Within GGA-PBEsol, InGd3O (space group P-4m2, tetragonal) is found to have an elastic Debye temperature θD of 278.8 K.

In3AlP2Sb2 (space group Cmm2) was studied in GGA-PBEsol, where its elastic Debye temperature θD equals 252.5 K.

ordered PbGe0.5Si3.5 (space group Imm2, orthorhombic) was studied in GGA-PBEsol, where its elastic Debye temperature θD equals 324.8 K.

PtLaO4 (space group P-1, triclinic) was studied in GGA-PBEsol, where its elastic Debye temperature θD equals 283.6 K.

Within HSE06, Ca4P2ClI (space group R-3m, rhombohedral) is found to have an elastic Debye temperature θD of 299.0 K.

ZnNa4P2 (space group R-3m, rhombohedral) was studied in GGA-PBEsol, where its elastic Debye temperature θD equals 282.6 K.

Na4SiCN4 (space group C2/m, monoclinic) was studied in GGA-PBEsol, where its elastic Debye temperature θD equals 400.6 K.

Within GGA-PBEsol, InZrSc2 (space group P4/mmm, tetragonal) is found to have an elastic Debye temperature θD of 333.9 K.

Li3NaB2F10 (space group C2/m, monoclinic) was studied in GGA-PBEsol, where its elastic Debye temperature θD equals 407.1 K.

Ba3Sc2O6 (space group I4/mmm) was studied in GGA-PBEsol, where its elastic Debye temperature θD equals 386.1 K.

In2CdSiO6 (space group R-3, rhombohedral) was studied in r²SCAN, where its elastic Debye temperature θD equals 497.6 K.

GaIn2Al2N5 (space group R-3m, rhombohedral) was studied in GGA-PBEsol, where its elastic Debye temperature θD equals 667.2 K.